Calculations on a single Cr atom adsorbed on the bare (-111) surface of monoclinic ZrO<sub>2</sub> with transition-state theory on PBEsol with r²SCAN+rVV10's prefactor (remark: the same calculation in r2SCAN+rVV10 missed its lab check on barriers; assumes that the spin changes freely along the path) yield a rate per path of hopping in the easiest direction (25 °C) of 3.1e-07 s⁻¹, a rate per path of hopping in the easiest direction (100 °C) of 0.0034 s⁻¹, a rate per path of hopping in the easiest direction (250 °C) of 140 s⁻¹ and a rate per path of hopping in the easiest direction (400 °C) of 51000 s⁻¹.